Computed values

Compound  Symmetry  Case  Method  Remark  Result
BiGaSn  I4mm, no. 107  -  DFT-r2SCAN  -  density of electronic states g(E) within roughly 0.2 eV on either side of the Fermi level 0.499 states/eV per atom; mean Fermi speed 11.46 10⁵ m/s
Ba₂Cu₄Zn₅  C2/m, no. 12  (001) surface, 18.7 Å thick film  GAM  -  density of electronic states g(E) within roughly 0.2 eV on either side of the Fermi level 0.486 states/eV per atom
AlCCrTa  -  (101̄0)-cut slab, approximately 8 Å thick, indexed in the unit cell of the ordered structure  HISS  -  density of electronic states g(E) within roughly 0.2 eV on either side of the Fermi level 0.248 states/eV per atom; spin polarisation in the vicinity of the Fermi level 19.33 %; largest local magnetic moment (spin contribution) 2.951 Bohr magnetons
CaLaS₂  -  (110)-cut slab, ≈12-Å-thick layer, film plane {100} in the underlying cubic frame  PBEsol+SOC  -  density of electronic states g(E) within roughly 0.2 eV on either side of the Fermi level 0.353 states/eV per atom
Pd₂Si₂Zr  Cmc2₁, no. 36  (010) surface, 22.4 Å thick film  rev-vdW-DF2  -  density of electronic states g(E) within roughly 0.2 eV on either side of the Fermi level 0.453 states/eV per atom
Cu₂IrMg₃  P3̄m1, no. 164  (101̄0) surface, 7.6 Å thick film  r²SCAN+SOC  doubtful  density of electronic states g(E) within roughly 0.2 eV on either side of the Fermi level 0.344 states/eV per atom
GaIn₂SeTe₂  I4mm, no. 107  -  DFT (LDA)  -  density of electronic states g(E) within roughly 0.2 eV on either side of the Fermi level 0.471 states/eV per atom
OSiZr₃  Cmcm, no. 63  (100) surface, 5.2 Å thick film  DFT-PBEsol  -  density of electronic states g(E) within roughly 0.2 eV on either side of the Fermi level 0.635 states/eV per atom
Cu₂PdSc₂  P4/mbm, no. 127  (100) surface, 13.7 Å thick film  DFT-HSE06  -  density of electronic states g(E) within roughly 0.2 eV on either side of the Fermi level 0.532 states/eV per atom
Au₄BaLa  P6/mmm, no. 191  -  HISS  -  density of electronic states g(E) within roughly 0.2 eV on either side of the Fermi level 0.505 states/eV per atom
GdOs₂Si₂  I4/mmm, no. 139  -  DFT-HSE06  -  density of electronic states g(E) within roughly 0.2 eV on either side of the Fermi level 0.459 states/eV per atom; spin polarisation in the vicinity of the Fermi level -12.14 %; largest local magnetic moment (spin contribution) 7.138 Bohr magnetons
Ag₂Au₃In  P6̄m2, no. 187  (112̄0) surface, 7.4 Å thick film  DFT-HSE06  -  density of electronic states g(E) within roughly 0.2 eV on either side of the Fermi level 0.280 states/eV per atom
SrAu2Ga2Sn  P-3m1  (11-20) surface, 9.0 Å film  HSE12s  -  density of electronic states g(E) within roughly 0.2 eV on either side of the Fermi level 0.358 states/eV per atom
Au₂InNi  -  (100)-cut slab, film thickness ca. 8 Å, Miller indices {110} in the underlying tetragonal lattice, Ag substitution at the outermost In positions  HSEsol  doubtful  density of electronic states g(E) within roughly 0.2 eV on either side of the Fermi level 0.368 states/eV per atom
Co₂Ga₅Sr  Immm, no. 71  -  DFT-PBEsol  -  density of electronic states g(E) within roughly 0.2 eV on either side of the Fermi level 0.591 states/eV per atom; Hill shear modulus 42.06 GPa; modulus of elasticity (Hill average) 106.1 GPa; ν_VRH 0.262; longitudinal acoustic velocity (polycrystalline average) 4.371 km/s; speed of sound (shear waves, polycrystal) 2.484 km/s
Ag₂Al₂Cu  R3̄m, no. 166  (101̄1) surface, 9.9 Å thick film  DFT-PBEsol  -  density of electronic states g(E) within roughly 0.2 eV on either side of the Fermi level 0.327 states/eV per atom